Simulation summary

compound  symmetry  functional  remark  formation enthalpy [eV/atom]
SrMn2O3  Cmmm  GGA-PBE  doubtful: it includes the strain energy of another functional's geometry  -1.86